First-principles data

With GW (G₀W₀@PBE), we obtain for B1 zinc(II) oxide a calculated direct gap Eg,dir of 3.164 eV. Experimentally, ZnO (P63mc) has a band gap of 3.2 eV (bulk).
Calculations on CrNbN2 [P-6m2] (spins alternating (0001) planes) with GGA-PBEsol yield a DOS near EF (about ±0.4 eV) of 0.631 states/eV per atom, a maximum spin magnetic moment on a single atom of 0.007 μ_B and an energy difference ΔE relative to the ferromagnetically initialised solution of 2.22 meV per Cr atom.
Calculations on KNbO3 [P4mm] with GGA-PBEsol yield a lowest zone-centre optic mode frequency (negative when imaginary) of -115.6 cm-1, a mean high-frequency relative permittivity of 5.749, an isotropically averaged refractive index n(λ → ∞) of 2.398 and a ne − no of -0.226. Experimentally, KNbO3 (Amm2) has an electronic permittivity of 4.69 and a refractive index of 2.2912 (single crystal, at 600 nm). Experimentally, KNbO3 (orthorhombic, Amm2) has a size of the birefringence of 0.1323 (single crystal, at 1064 nm).
With PBE0@PBE, we obtain for SnGeSiN4 [Pm] a calculated direct gap Eg,dir of 3.570 eV.